DFT results

PbSn4S5 (I4), (100) surface, 9.1 Å film; PBEsol; E<sub>vac</sub> − E<sub>CBM</sub>: 3.67 eV
Ba<sub>4</sub>TeI<sub>4</sub> (C2/m, #12), (110) surface plane, film 9.2 angstroms in thickness; BEEF-vdW; E<sub>vac</sub> − E<sub>CBM</sub>: 2.78 eV